Calculated properties

* H-transfer step from adsorbed NH2NH to the Rh(111) surface, NH2NH* → NH2N* + H*: r²SCAN+rVV10//rev-vdW-DF2 (remark: not checked against measurements; the slab's lower magnetic state isn't used) reaction energy (each species adsorbed separately) -0.03 eV
* Si(111) with a single hydrogen atom chemisorbed on each first-layer silicon atom, etch step (*Si)3Si• + Cl2(g) → (*Si)3SiCl + Cl(g) (the dangling bond taking Cl from Cl2), 1.15 nm² cell: rev-vdW-DF2//r²SCAN+rVV10 (remark: not checked against measurements; other bonds change too; without the halogen atom's spin-orbit coupling) reaction energy (from the separated reactants to the separated products) -1.49 eV, reaction energy (from the separated reactants to the adsorbed products, before desorption) -3.10 eV